{"compound": "Mo in place of one Si atom in the top plane of the Mo/Si-terminated tetragonal MoSi2(110) surface", "method": "rev-vdW-DF2", "Mo height above the topmost atoms of the clean surface [Å]": 0.18, "deviation of the molybdenum atom from the regular lattice position [Å]": 0.18, "shortest d(Mo–Si) [Å]": 2.58, "distance between Mo and its nearest Mo neighbour [Å]": 2.63, "partial charge on Mo from Bader analysis [e]": 0.28, "greatest distance moved by a host atom [Å]": 0.11}